{"compound": "bixbyite yttrium oxide", "system": "Si–Si defect pair (SiY–SiY), charge +1, spin 1/2, on the Y site with 6 O at a mean 2.28 Å and the Y site with 6 O at a mean 2.28 Å, about C1 symmetry, nucleus: Y with 6 O at 2.25 to 2.81 Å, 3.82 Å from the atom with the most spin", "method": "PBEsol on HSE06 geometries", "remark": "this charge is never the stable one", "spin-up minus spin-down electron count in the atom's Voronoi cell [electrons]": 0.183}
{"compound": "a-InZnO (In:Zn = 1:1)", "system": "O atom (neighbours In at 2.08 Å (which has 6 O), In at 2.15 Å (6 O), In at 2.17 Å (6 O), In at 2.59 Å (6 O)), defect-free, melt-quenched sample 5, broadened by 1 eV, energy scale aligned to the experimental peak of ZnO", "method": "r²SCAN with half a core hole", "remark": "not checked against measurements; a learned potential made the glass", "cross section at the 1st of 4 maxima in the O K-edge NEXAFS spectrum [Mb]": 0.82, "O K-edge XANES peak height (absolute cross section, 2nd of 4 peaks) [Mb]": 1.08, "σ_peak (O K-edge XAS, peak 3 of 4) [Mb]": 0.39, "absolute height of the 4th of 4 oxygen K-edge XAS peaks [Mb]": 0.38}
{"compound": "layered hexagonal (held flat) Al0.75Sc0.25N with Zr on 6.25% of the cation sites and compensating vacancies on 2.08% of the cation sites", "system": "clamped to the wurtzite phase's (0001) plane at -1% biaxial strain, one quasi-random Al32Sc12Zr3N48 cell", "method": "DFT (LDA)", "remark": "not checked against measurements", "energy above the wurtzite film [meV per formula unit]": 212.1}
{"compound": "tetragonal rutile tin dioxide", "system": "In–In defect pair (InSn–InSn), charge +1, spin 3/2, about C1 symmetry, nucleus: O with 2 Sn at 2.16 to 2.17 Å and 1 In at 2.29 Å, 2.93 Å from the atom with the most spin", "method": "hybrid DFT (HSE06)", "remark": "a lower, rearranged state exists; a state with opposed spins is lower; the ground state is unsure", "PAW-sphere p spin population of the atom [electrons]": 0.715}
{"compound": "amorphous Ga-Zn oxide (Ga:Zn = 1:1)", "system": "O atom (bonded to 2 Ga and 2 Zn; 3.05 Å from the defect) at an O vacancy (charge 0; the missing O was bonded to 1 Ga and 2 Zn; nearest metals Ga at 1.4 Å, Zn at 1.5 Å, Zn at 1.8 Å, Ga at 3.3 Å and Ga at 3.4 Å)", "method": "DFT (r2SCAN)", "remark": "such values missed their lab check; a learned potential made the glass", "¹⁷O quadrupole coupling constant (C_Q) [MHz]": -3.24, "η_Q": 0.68}
{"compound": "hydroxylated bixbyite In2O3(111), with 3.4 bridging OH per nm²", "system": "reaction OH* + H2S → SH* + H2O (surface group's replacement), 1.78 nm² cell", "method": "RPBE//r²SCAN+rVV10", "remark": "not checked against measurements", "E_ads before reaction (negative = bound) [eV]": -0.04}
{"compound": "amorphous Ga-Zn oxide (Ga:Zn = 2:1)", "system": "O atom (neighbours Ga at 1.85 Å (which has 4 O), Ga at 1.86 Å (4 O), Zn at 1.99 Å (4 O)), defect-free, quenched sample 8", "method": "LAK ΔSCF on r²SCAN geometries", "remark": "not checked against measurements; a learned potential made the glass", "oxygen 1s core-level binding energy minus its mean value in the film without defects [eV]": 0.11}
{"compound": "non-crystalline Si2N2O with functional groups at areal densities of 1.7 nm⁻² (NH2), 3.4 nm⁻² (OH) and 3.4 nm⁻² (NH)", "system": "etch step (*O)SiF3 + HF(g) + HF(g) → *OH + HF(g) + SiF4(g) (HF breaking the last Si-O back bond, with a second HF as the proton's relay; once the site has reacted with 2 HF; the site also has a dative bond to *NH2), at the Si (initially F 1.64/1.64/1.67 Å, N 1.75 Å, O 1.77 Å) where the 1.77 Å bond breaks, 1.18 nm² cell area", "method": "RPBE//r²SCAN+rVV10", "remark": "not checked against measurements; one patch of a glass that a learned potential made; one site of one small amorphous model; the reference surface relaxed to a lower form; the surface is metastable, as it has a lower form", "net energy change from separated reactants to separated products at the best site located [eV]": -1.38}
{"compound": "α-cristobalite SiO2(101) surface with 4.9 single silanol groups per nm²", "system": "band of the O-H stretch of hydrogen-bonded OH bonded to La and Si (one mode per cell) at the reacting site after the step La-O-H* + HfCl4 → La-O-HfCl3* + HCl (earlier: LaCp3 binds at O-H and loses Cp as CpH, then H2O replaces the grafted group's Cp with OH, releasing CpH (twice)), cell area 1.6 nm²", "method": "r²SCAN+rVV10", "remark": "the product may have lower forms", "d_avg of the bonds involved in the stretching mode [Å]": 0.998, "longitudinal Cartesian force constant between the bonded atoms [eV/Å²]": 34.2, "hydrogen-bonded H···O separation [Å]": 1.71}
{"compound": "one N atom on free-standing monolayer h-BN with a four-atom hole (one N and its three neighbours) whose 6 rim atoms are replaced by O", "method": "r²SCAN+rVV10", "remark": "not checked against measurements", "further energy gain over its best ordinary site (at a site where it displaces an atom of the sheet, at coarser settings) [eV]": 0.93}
{"compound": "a-InZnO (In:Zn = 5:1)", "system": "O atom (bonded to 3 In; to 4 In without the defect; 2.95 Å from the defect) at an O vacancy holding one H (charge +1; as H on metal; the missing O was bonded to 1 In and 2 Zn; nearest metals Zn at 1.8 Å, Zn at 1.9 Å, In at 2.0 Å, In at 3.2 Å and In at 3.7 Å)", "method": "DFT (r2SCAN)", "remark": "not checked against measurements; a learned potential made the glass; without the cell's charged background, about 0.2 eV higher per unit of positive charge; with the core hole its sign may differ", "initial-state oxygen 1s core-electron binding energy minus its mean value in the film without defects [eV]": 0.19, "defect-induced initial-state shift in the O 1s binding energy of the same atom [eV]": -0.10}
{"compound": "Ti on Hf's site near the interface of monoclinic HfO2(001) on amorphous SiO2", "system": "interface 2, 0.8 Å deep in monoclinic HfO2, 7 bonds to O", "method": "TASK", "remark": "one site in one model; the same calculation in HSE06 missed its lab check", "ε(0/-1) − E_VBM (monoclinic HfO2) [eV]": 4.43}
{"compound": "Mg_Ru substitutional defect in amorphous Ru72B28", "system": "unweighted average over sites", "method": "DFT (r2SCAN)", "remark": "not checked against measurements; a learned potential made the glass; only 1 site gave a value; sites were chosen for an easy hop of the host's atom", "ΔE‡ for the hop into a neighboring Ru vacancy [eV]": 0.34}
{"compound": "Al3Cu2", "space_group": "P-3m1", "system": "isolated 0.82 nm thick (11-20) slab, 4-layer slab", "method": "RPBE on rescaled r²SCAN geometries", "remark": "not checked against measurements", "energy per atom relative to the bulk crystal at 0 K [eV per atom]": 0.192, "excess energy normalized by the nominal surface area at 0 K [J m⁻²]": 0.83}
{"compound": "bare Co(0001)", "system": "band of the symmetric C-H stretch of CH2 bonded to C and S (one mode per cell) at the reacting site after the step EtSH → SEt* + H* (EtSH dissociates at a bond to H), 0.8 nm² cell", "method": "rev-vdW-DF2", "remark": "not checked against measurements; the product may have lower forms", "infrared band strength per cell for out-of-plane polarisation [km/mol]": 1.6}
{"compound": "amorphous oxide with a metal composition of In:Ga:Zn = 2:1:1", "system": "O atom (bonded to 2 In and 2 Zn at 1.91 to 2.33 Å), pristine, quenched model 8", "method": "r²SCAN with semicore states", "remark": "such values missed their lab check; a learned potential made the glass", "¹⁷O quadrupole coupling constant (C_Q) [MHz]": 3.19}